| crystal | space group | system | functional | remark | result |
|---|---|---|---|---|---|
| Re3HfS4Te4 | R3m | - | HSE06 | - | density of states within about 0.4 eV of the Fermi level 0.295 states/eV per atom |
| Ba3Nb2HfO9 | P-3m1, #164 | - | PBEsol | - | density of states within about 0.4 eV of the Fermi level 0.233 states/eV per atom |
| V2RuIrRh8 | C2/m, #12 | shear strain of +1.2% between the [100] and [010] directions | optB88-vdW | - | density of states within about 0.4 eV of the Fermi level 0.945 states/eV per atom |
| MgAg2TeSe4 | Imma, #74 | -0.5% equibiaxial strain in (010) | r2SCAN | - | density of states within about 0.4 eV of the Fermi level 0.280 states/eV per atom; energy relative to the unstrained cell 0.290 meV/atom; mean in-plane stress, positive in tension -0.435 GPa |
| NiVO4 | Imma, #74 | (001) biaxial strain, ε∥ = +2.4%, ε⊥ = 0 | PBEsol | - | density of states within about 0.4 eV of the Fermi level 0.535 states/eV per atom; spin polarisation near the Fermi level 10.75 %; largest spin moment on one atom 0.203 μB |
| Cd3HfRh8 | P3m1, #156 | - | HSE06 | - | density of states within about 0.4 eV of the Fermi level 0.447 states/eV per atom |
| Zr2VTe4 | P-1 | - | PBEsol | - | density of states within about 0.4 eV of the Fermi level 0.556 states/eV per atom; largest spin moment on one atom 1.952 μB |
| Sn3C6Si5 | R3m | - | OFR2 | - | density of states within about 0.4 eV of the Fermi level 0.162 states/eV per atom |
| Pb3Si13 | R3m | - | v2-sregTM | - | density of states within about 0.4 eV of the Fermi level 0.145 states/eV per atom |
| Co3Al2Se6 | R3, #146 | up-up-down spin configuration | PBEsol | - | density of states within about 0.4 eV of the Fermi level 0.677 states/eV per atom; spin polarisation near the Fermi level -12.38 %; largest spin moment on one atom 1.557 μB; energy relative to the parallel start -39.38 meV per Co atom |
| TaPb2 | Fddd, #70 | +3% [010] uniaxial strain | vdW-DF2 | - | density of states within about 0.4 eV of the Fermi level 0.572 states/eV per atom |
| PdNi4Cu4In3 | P3m1 | - | LDA | - | density of states within about 0.4 eV of the Fermi level 0.540 states/eV per atom |
| HfNb3O8 | R-3m, #166 | -1% equibiaxial strain in (0001) | MS-B86bl | - | density of states within about 0.4 eV of the Fermi level 0.873 states/eV per atom |
| TaVSi6C8 | Pm, #6 | +3% axial strain along [100] at fixed cross-section | optB88-vdW | - | density of states within about 0.4 eV of the Fermi level 0.242 states/eV per atom; spin polarisation near the Fermi level 5.09 %; largest spin moment on one atom 0.612 μB |
| Mo4GaTe4Se4 | F-43m, #216 | -1.5% equibiaxial strain in (001) | PBEsol | - | density of states within about 0.4 eV of the Fermi level 0.604 states/eV per atom; energy relative to the unstrained cell 3.661 meV/atom; mean in-plane stress, positive in tension -1.812 GPa |
| Fe5Sn2Si | Cmmm, #65 | - | r2SCAN | not the ground state; doubtful: it relaxed to a cell whose proportions differ from the given one's by over 8% | density of states within about 0.4 eV of the Fermi level 0.684 states/eV per atom; spin polarisation near the Fermi level -32.34 %; largest spin moment on one atom 2.903 μB |